At the GGA-PBE level, a neutral N-site vacancy in WC-type NbN (P-6m2, #187) (54-site supercell) shows a DOS within ~0.4 eV of EF of 0.199 states/eV per atom. According to GGA-PBE, ordered Sr0.5Ca2.5NbO4 (I4/mmm, #139) (remark: doubtful) has a DOS within ~0.4 eV of EF of 0.399 states/eV per atom.